DFT results

DD-r²SCAN gives the N$_{\mathrm{O}}$–Hf$_{\mathrm{Al}}$ complex in alpha-Al$_2$O$_3$ (R$\bar{3}$c) (most stable geometry for each charge state) (remark: the supercell may bias an open shell's anisotropy; not checked against measurements) a strain derivative of the defect formation energy, dE_f/dε, for biaxial tension in the (001) plane, q = -1, E$_F$ at the VBM of -547 meV/%, a rate of change of the formation energy with uniaxial-stress tensile strain along [100], q = -1, Fermi energy at the valence band edge, lowest value over orientations of -214 meV/% and a max ∂E$_{form}$/∂ε for [100] uniaxial stress, tension positive, maximum taken over orientations, charge state q = -1, ε$_F$ = VBM of -158 meV/%.

rev-vdW-DF2 gives the CoCl adsorbate on the Si termination of CoSi$_2$(111) with an existing CH$_3$ adlayer (5.4 CH$_3$ nm⁻²) (in-plane cell area 1.12 nm²) (remark: the surface itself rearranges) an adsorbate net charge from Bader charge analysis of -0.83 e, an adsorption-induced work function shift Δφ of 0.24 eV and a highest-frequency harmonic mode of the adsorbate of 278 cm⁻¹.

PBEsol on HSE06 geometries predicts that the point defect N$_{\mathrm{B}}$ in c-BN (charge -1, spin 1/2, about Cs symmetry, nucleus: B with 4 N at 1.55 to 1.61 Å, 3.11 Å from the atom with the most spin, mean of 2 alike) has an isotropic ¹¹B hyperfine coupling constant of 5.49 MHz, an A$_{dip}$(¹¹B) (A∥ = A$_{iso}$ + 2A_dip) of 1.40 MHz, a ¹¹B quadrupolar coupling constant C$_Q$ of 0.51 MHz and a net spin within the atom's Voronoi cell of 0.005 electrons.

harmonic transition-state theory on rev-vdW-DF2 gives the reaction dmap* → CH3N(CH3)CH2C(CH3)O* + H* on Al/Ni-terminated NiAl(110) precovered with 2.4 dmap per nm² (1.64 nm² cell, dmap: 1-dimethylamino-2-propoxide) (remark: this method missed its lab check on clean surfaces' barriers; the layer rearranges into a higher form than its reference, and a lower one may exist; the layer has a lower arrangement that the search missed) a log10 of the rate constant of the forward reaction in s⁻¹ at 200 °C of 2.3, a log10 of the rate constant of the forward reaction in s⁻¹ at 300 °C of 3.9 and a log10 of the rate constant of the forward reaction in s⁻¹ at 400 °C of 5.1.

DFT (PBEsol) predicts that W_6 on clean GaN(10$\bar{1}$0) (most stable cluster geometry obtained, surface reaction not included) (remark: the same calculation in r2SCAN+rVV10 missed its lab check; the intact adatom is only metastable; a larger cell may hold a lower, longer shape; rests on an intact structure that is metastable against reacting with the surface) has a binding energy of one atom to the rest of the adsorbed cluster, relative to an isolated adatom (positive if bound) of 2.62 eV.

HSE06 on r²SCAN geometries predicts that an In atom (with a share of the trapped electrons; neighbours O at 2.12, 2.15 and 2.26 Å; nearest metal Zn at 2.80 Å; 1.91 Å from the defect) at an O vacancy (charge 0; the missing O was bonded to 2 In and 2 Zn; nearest metals Zn at 1.8 Å, In at 1.9 Å, Zn at 2.1 Å, In at 2.4 Å and Ga at 3.4 Å) in amorphous 4:2:3 indium-gallium-zinc oxide (remark: such values missed their lab check, which had only other elements; a learned potential made the glass) has a ¹¹⁵In NQCC (C_Q) of 332 MHz and an electric field gradient asymmetry parameter of 0.31.

r²SCAN+rVV10 predicts that an As atom (bonded to 3 H, and to Al of the surface) of intact adsorbed AsH3 on bare AlN(10-10) (coverage 1.08 per nm²) (remark: at best metastable, as a reacted form is lower) has a min. As-H bond distance of 1.50 Å, an As-H bond length (max) of 1.51 Å, a d(As–Al_surf) of 2.61 Å and a vertical position with respect to the top non-H surface atom prior to adsorption of 2.3 Å.

r2SCAN meta-GGA predicts that Lu on Hf's site next to a vacancy of O in monoclinic HfO2 (P21/c) (on the O site with 3 Hf neighbours at a mean 2.08 Å, net spin 0 μB at charge -1 and 1 μB at charge -2) (remark: the pair isn't bound at some charges; one charge would lose its carrier to a band; this method missed its lab check) has a (-1/-2) defect level above the top of the valence band of 4.74 eV and a (-1/-2) defect level below the bottom of the conduction band of -0.15 eV.

r²SCAN ΔSCF on r²SCAN+rVV10 geometries gives a surface Co atom (bonded to H and 9 Co; level with the adsorbate-free surface's top heavy atom; one of 2 alike) beside the adsorbed product of the step NMe2* → MeN=CH2* + H* (earlier: NMe2 is adsorbed alone) on bare Co(0001) (coverage 1.19 per nm²) (remark: its lab check passed, but had no case like this; its calibration, in a metal, may not carry over; the product may have lower forms; about the mean of a spin-split line) a Co 2p3/2 BE (vs. E$_F$, one-point calibration to experiment) of 778.40 eV.

LAK on r²SCAN geometries predicts that an H atom (of a hydroxyl; nearest O at 0.974 and 2.05 Å; its O has In at 2.19 Å (which has 5 O), In at 2.31 Å (6 O), In at 2.47 Å (5 O)) at interstitial H (charge +1; as a hydroxyl; nearest metals In at 2.6 Å, In at 2.7 Å, In at 3.1 Å, In at 3.3 Å and In at 3.4 Å) in am-In$_2$O$_3$ (remark: such values missed their lab check, which had only other elements; a learned potential made the glass; includes a lasting rearrangement of the glass) has a ²H QCC (C_Q) of 0.275 MHz and an electric field gradient asymmetry parameter of 0.06.

rev-vdW-DF2//r²SCAN+rVV10 gives the reaction O-H* + O-Ga(NMe2)2* → (O)2Ga(NMe2)* + HNMe2 (later ligand exchange; following O-H* + Ga(NMe2)3 → O-Ga(NMe2)2* + HNMe2; the grafted Ga is bonded to one O and one OH of the surface) on hydroxylated (010) surface of β-Ga$_2$O$_3$ with terminal and bridging OH densities of 5.8 and 5.8 nm⁻², respectively (A = 1.37 nm² per surface cell) (remark: not checked against measurements; other bonds change too) a ΔE$_{rxn}$ (separated products) of 0.80 eV, a surface reaction energy excluding product desorption of 0.10 eV and a desorption energy of the gaseous product of 0.71 eV.

DFT-LDA gives a (110)-oriented SrTiO$_3$/CaTiO$_3$ perovskite superlattice (alternating 2 and 2 cation layers, zero stress, P$\bar{1}$, pseudocubic a ≤ b, monodomain at 0 K, clamped) (remark: the same calculation in r2SCAN+rVV10 missed its lab check; functionals disagree over twofold along one direction; omits the quantum motion that keeps real SrTiO3 non-polar) a lowest principal static dielectric constant of 226, a middle principal value of the diagonalised static permittivity tensor of 258 and a maximum static dielectric eigenvalue ε$_{max}$ of 298.

HSE06 hybrid DFT gives the F$_{\mathrm{O}}$–Ca$_{\mathrm{Zr}}$ complex in monoclinic ZrO$_2$ (most stable geometry for each charge state) (remark: not checked against measurements) an algebraically smallest eigenvalue of P$_{ij}$, the elastic dipole tensor, in the -1 charge state with E$_F$ at the valence-band edge (positive if the crystal expands) of 5.6 eV, an intermediate principal component of the defect elastic dipole in charge state -1, Fermi energy at the valence-band maximum, positive for a defect that expands the host of 7.6 eV and a P$_{max}$(q = -1, E$_F$ = E$_{VBM}$), largest eigenvalue of the elastic dipole tensor (positive = expansion) of 14.0 eV.

r²SCAN+rVV10 predicts that the point defect Ga$_{\mathrm{Cd}}$ in zinc-blende CdTe has a Q$_{Bader}$(Ga), q = +1 of 0.75 e.

r²SCAN+rVV10 gives the band of the bend of SiH bonded to two N and O (the higher in wavenumber of 2 such; one mode per cell) at the reacting site after the step O-SiMe3* + SiH(NMe2)3 → O-SiH(NMe2)2* + SiMe3(NMe2) (earlier: SiMe3(NMe2) binds at O-H and loses NMe2 as HNMe2) on hydroxylated α-cristobalite SiO$_2$(101) (single silanols, 4.9 OH/nm²) (in-plane cell area of 1.6 nm²) (remark: not checked against measurements; the product may have lower forms) a surface-normal component of the infrared intensity per cell of 5.3 km/mol.

r²SCAN-D4//rev-vdW-DF2 predicts that gaseous Mg2(C8H11N2)2(tBu)2 in the saturated vapor over solid Mg2(C8H11N2)2(tBu)2 (C8H11N2 has SMILES CC(C)N=Cc1ccc[n-]1) (molecular crystal, space group P$\bar{1}$, Z = 1 in the primitive cell) (remark: the same calculation in rev-vdW-DF2 missed its lab check on differences between like compounds; melting and decomposition are ignored; this method overstates metal-organics' vapor pressures, on average over tenfold) has a mole fraction at the temperature giving a vapor pressure of 1 Torr of 0.71.

r²SCAN on r²SCAN+rVV10 geometries gives polar orthorhombic Pca2₁ Hf$_{0.5}$Zr$_{0.5}$O$_2$ with an O vacancy at the 180° domain wall on (010) (with the tetragonal pattern kept and the polar layers in register, cations ordered in planes that alternate along c, at -1% biaxial strain across the polar axis, charge 0, defect at (0.25, 0.75, 0.25) of the non-polar parent's cell, 3-fold O site, one defect per 53 Å² of wall, wall moving with oxygen staying in its cation tetrahedron) (remark: not checked against measurements; the wall slides freely from some places) an overall migration barrier of the domain wall past the defect in the easier direction of 0.207 eV and a maximum cumulative energy rise as the domain wall passes the defect, harder direction of 0.238 eV.

RPBE//rev-vdW-DF2 predicts that the reaction Al(N(CH3)2)3* → Al(N(CH3)2)2* + N(CH3)2* on Al-terminated θ-CuAl2(001) precovered with 8.2 Cl per nm² (in-plane cell area 1.83 nm²) (remark: the surface itself rearranges; the layer rearranges into a higher form than its reference, and a lower one may exist; getting through the layer probably has a higher barrier; only an estimate, as no saddle converged; it binds differently on the clean surface) has a coverage-induced shift of the transition-state energy from its clean-surface value, both relative to the gas phase of 4.02 eV.

optB88-vdW on rev-vdW-DF2 geometries gives an ordered monolayer of the phosphonic acid C12H11O3P (R-PO(OH)2 → RPO3H* + H*, R = biphenyl-4-yl, H* on a surface anion) on clean rutile SnO$_2$ (110) surface (1-molecule cell, 2.33 molecules/nm²) (remark: not checked against measurements; sensitive to the slab's thickness; protons moved, so the layer isn't quite the equation's product) an average reaction energy per adsorbate (uncoated surface and gas as reference, negative = favourable) of -4.55 eV.

r²SCAN on r²SCAN+rVV10 geometries gives a Zn atom (in C2H5Zn; bonded to C, and to 3 Pd of the surface) of the adsorbed product of the step ZnEt2 → ZnEt* + Et* on bare Pd(111) (coverage 0.95 per nm²) (remark: the product may have lower forms) a Zn Bader charge (ground state) of 0.61 e, a Q$_{Bader}$ of Zn (final state, incl. core-hole charge) of 0.99 e and a Bader electron gain ΔN of the adsorbate in response to core ionization (overestimates the transferred charge) of 0.70.

r²SCAN+rVV10//rev-vdW-DF2 predicts that the SiH$_3$ adsorbate on the Si termination of Mo$_3$Si(110) with an existing CO adlayer (3.0 CO nm⁻²) (in-plane cell area 1.35 nm²) (remark: the same calculation in rev-vdW-DF2 missed its lab check on clean surfaces) has a ΔE$_{form}$ (ref. SiH$_4$(g) and H$_2$(g)) of -1.29 eV and an adsorption energy difference from the bare surface (positive if weaker) of 0.02 eV.

r²SCAN+rVV10 predicts that a periodic anatase TiO$_2$/ZrO$_2$ (100) heterostructure (3:1 layering, zero stress, P21/m symmetry, ideal-anatase axes) (remark: this method missed its lab check) has a soft-mode wavenumber along a of 120 cm⁻¹, an ω$_{soft}$ (E ∥ b) of 41 cm⁻¹, a polar soft-mode frequency ω$_{SM}$ along c of 120 cm⁻¹, a fractional soft-mode contribution to ε$_{ion}$ along a of 0.32, a soft-mode fraction of the ionic dielectric tensor component ε$_{ion}$,bb of 0.16 and a c-axis soft-mode contribution normalized to the c-axis ionic dielectric constant of 0.13.

optB88-vdW on rev-vdW-DF2 geometries gives an ordered monolayer of the phosphonic acid C4H11O3P (R-PO(OH)2 → RPO3H* + ½ H2, R = butyl) on bare θ-TaN(0001), ending in Ta (remark: not checked against measurements; the uncoated surface has a lower, rebuilt form; a small difference, which magnifies errors; at one density or more, a head's P has sunk onto the metal, so it's no plain phosphonate; at one density or more, a proton has passed between the heads, so the equation gives their average form; at one density or more, a packing that reacted further is lower, so the layer may not last) an energy change per molecule added on taking the packing density from 3.36 to 3.84 per nm² (negative if energy is released) of -6.1 eV.

HSE06 hybrid DFT gives the N$_{\mathrm{C}}$–Mg$_{\mathrm{C}}$ complex in cubic C (Fd$\bar{3}$m) (charge 0, spin 1/2, about Cs symmetry, nucleus: Mg with 1 N at 1.80 Å and 11 C at 1.84 to 2.57 Å, part of the defect, 1.87 Å from the atom with the most spin) (remark: the isotropic part lacks core polarization) a ²⁵Mg principal hyperfine coupling constant of smallest magnitude of -3.10 MHz, a ²⁵Mg A-tensor eigenvalue ranked second by absolute value of 19.1 MHz and a magnesium-25 hyperfine interaction along the principal axis of strongest coupling of 19.4 MHz.